DFT results

[RPBE//rev-vdW-DF2] cyclo[CH₂CH₂CH₂CHCH]* on Mo(110) (remark: the same calculation in rev-vdW-DF2 missed its lab check on binding energies): harmonic Gibbs free energy of adsorption at 10 Pa and 200 °C = 0.73 eV, harmonic Gibbs free energy of adsorption at 10 Pa and 300 °C = 1.01 eV, harmonic Gibbs free energy of adsorption at 10 Pa and 400 °C = 1.29 eV